Calculations on cubic intermetallic LiIrPtAl (F4̄3m, No. 216) with DFT-r2SCAN yield a ρ_calc of 13.59 g/cm^3, an energy of cohesion of 5.34 eV atom⁻¹ and a DOS(E_F) of 0.228 per eV per atom. Calculations on hexagonal Ni₂SnAs (nickel tin arsenide) (P6̄m2, No. 187) with DFT-r2SCAN yield a magnetic moment of 0.00 μ_B/atom. With DFT-r2SCAN, we obtain for ZrCuH3 (Cmcm) a magnetic moment of 0.00 μ_B/atom. Calculations on La4Lu (R-3m) with DFT-r2SCAN yield a largest atomic magnetic moment of 0.25 Bohr magnetons, a magnetisation μ_0M of 0.01 T and an absolute spin polarisation at the Fermi level of 25 %.